First-principles data

r2SCAN+U+rVV10 gives RbTlFeBr4 (space group P21) a V/N of 33.5 A^3/atom.

r²SCAN gives NbPd4Pt4 (space group I4/mmm) a perceptual lightness L* of 84, a colour parameter a* of 0.00, a color parameter b* of -2 and a CIELAB chroma C* of 2.